First-principles data

Within RPBE, fluorite SrF2 in No. 225 is found to have a computed widest gap near the Fermi level of 7.620 eV and a computed gap between filled and empty levels of 7.620 eV. Within PET-OMat-S (machine-learned potential), CuPt-ordered Ga0.5Al0.5As is found to have a formation energy of -0.4 eV/atom.